Computed values

Ir2ZnS4 (Fd-3m) / r²SCAN + spin-orbit coupling / energy separation of the spin-split valence bands: 0.00 meV / valence-band spin-splitting constant: 0.00 eV Å / spin splitting of the conduction band: 0.00 meV / conduction band spin splitting parameter α_c: 0.00 eV Å
MgLi3Na3Cl8 (R-3m) / r²SCAN + spin-orbit coupling / energy separation of the spin-split valence bands: 0.00 meV / valence-band spin-splitting constant: 0.00 eV Å / spin splitting of the conduction band: 0.00 meV / conduction band spin splitting parameter α_c: 0.00 eV Å
Cu2TlICl2 (P21/m) / r²SCAN + spin-orbit coupling / energy separation of the spin-split valence bands: 0.00 meV / valence-band spin-splitting constant: 0.00 eV Å / spin splitting of the conduction band: 0.00 meV / conduction band spin splitting parameter α_c: 0.00 eV Å
C10H8O8Zn (C2/c) / r²SCAN + spin-orbit coupling / energy separation of the spin-split valence bands: 0.00 meV / valence-band spin-splitting constant: 0.00 eV Å / spin splitting of the conduction band: 0.00 meV / conduction band spin splitting parameter α_c: 0.00 eV Å
BiAg2Na4As (Amm2) / r²SCAN + spin-orbit coupling / energy separation of the spin-split valence bands: 0.00 meV / valence-band spin-splitting constant: 0.14 eV Å / spin splitting of the conduction band: 60 meV
Ti5La4Te3O24 (P1) / r²SCAN + spin-orbit coupling / energy separation of the spin-split valence bands: 1 meV / spin splitting of the conduction band: 2 meV
BeCaNaCl5 (C2/c) / r²SCAN + spin-orbit coupling / energy separation of the spin-split valence bands: 0.00 meV / valence-band spin-splitting constant: 0.00 eV Å / spin splitting of the conduction band: 0.00 meV / conduction band spin splitting parameter α_c: 0.00 eV Å
MgAg2GeO4 (I-4) / r²SCAN + spin-orbit coupling / energy separation of the spin-split valence bands: 35 meV / spin splitting of the conduction band: 0.00 meV
PbCs2I3Cl (Immm) / r²SCAN + spin-orbit coupling / energy separation of the spin-split valence bands: 0.00 meV / valence-band spin-splitting constant: 0.00 eV Å / spin splitting of the conduction band: 0.00 meV / conduction band spin splitting parameter α_c: 0.00 eV Å
ZnSrAsCl (R-3m) / r²SCAN + spin-orbit coupling / energy separation of the spin-split valence bands: 0.00 meV / valence-band spin-splitting constant: 0.00 eV Å / spin splitting of the conduction band: 0.00 meV / conduction band spin splitting parameter α_c: 0.00 eV Å
AgK5Cl6 (C2/m) / r²SCAN + spin-orbit coupling / energy separation of the spin-split valence bands: 0.00 meV / valence-band spin-splitting constant: 0.00 eV Å / spin splitting of the conduction band: 0.00 meV / conduction band spin splitting parameter α_c: 0.00 eV Å
V2Sr2O7 (P-1) / r²SCAN + spin-orbit coupling / energy separation of the spin-split valence bands: 0.00 meV / valence-band spin-splitting constant: 0.00 eV Å / spin splitting of the conduction band: 0.00 meV / conduction band spin splitting parameter α_c: 0.00 eV Å
BaSiS3 (C2/c) / r²SCAN + spin-orbit coupling / energy separation of the spin-split valence bands: 0.00 meV / valence-band spin-splitting constant: 0.00 eV Å / spin splitting of the conduction band: 0.00 meV / conduction band spin splitting parameter α_c: 0.00 eV Å
AgGa2O6As (C2/c) / r²SCAN + spin-orbit coupling / energy separation of the spin-split valence bands: 0.00 meV / valence-band spin-splitting constant: 0.00 eV Å / spin splitting of the conduction band: 0.00 meV / conduction band spin splitting parameter α_c: 0.00 eV Å
Li2SrZrCl8 (P-1) / r²SCAN + spin-orbit coupling / energy separation of the spin-split valence bands: 0.00 meV / valence-band spin-splitting constant: 0.00 eV Å / spin splitting of the conduction band: 0.00 meV / conduction band spin splitting parameter α_c: 0.00 eV Å
SiO2 (C222) / r²SCAN + spin-orbit coupling / energy separation of the spin-split valence bands: 0.00 meV / spin splitting of the conduction band: 0.00 meV
UNa2Se4 (Cmmm) / r²SCAN + spin-orbit coupling / energy separation of the spin-split valence bands: 0.00 meV / valence-band spin-splitting constant: 0.00 eV Å / spin splitting of the conduction band: 0.00 meV / conduction band spin splitting parameter α_c: 0.00 eV Å
Na2WO2F4 (Pbcn) / r²SCAN + spin-orbit coupling / energy separation of the spin-split valence bands: 0.00 meV / valence-band spin-splitting constant: 0.00 eV Å / spin splitting of the conduction band: 0.00 meV / conduction band spin splitting parameter α_c: 0.00 eV Å
TlRbI2 (R-3m) / r²SCAN + spin-orbit coupling / energy separation of the spin-split valence bands: 0.00 meV / valence-band spin-splitting constant: 0.00 eV Å / spin splitting of the conduction band: 0.00 meV / conduction band spin splitting parameter α_c: 0.00 eV Å
Ag2O (Ibam) / r²SCAN + spin-orbit coupling / energy separation of the spin-split valence bands: 0.00 meV / valence-band spin-splitting constant: 0.00 eV Å / spin splitting of the conduction band: 0.00 meV / conduction band spin splitting parameter α_c: 0.00 eV Å
RbH3FPO4 (Pna21) / r²SCAN + spin-orbit coupling / energy separation of the spin-split valence bands: 2 meV / spin splitting of the conduction band: 0.00 meV
LiInSnF6 (P-31c) / r²SCAN + spin-orbit coupling / energy separation of the spin-split valence bands: 0.00 meV / valence-band spin-splitting constant: 0.00 eV Å / spin splitting of the conduction band: 0.00 meV / conduction band spin splitting parameter α_c: 0.00 eV Å
CdBeSe2 (Pmc21) / r²SCAN + spin-orbit coupling / energy separation of the spin-split valence bands: 0.00 meV / valence-band spin-splitting constant: 0.16 eV Å / spin splitting of the conduction band: 0.00 meV / conduction band spin splitting parameter α_c: 0.05 eV Å
CdPbK2O4 (P2/m) / r²SCAN + spin-orbit coupling / energy separation of the spin-split valence bands: 0.00 meV / valence-band spin-splitting constant: 0.00 eV Å / spin splitting of the conduction band: 0.00 meV / conduction band spin splitting parameter α_c: 0.00 eV Å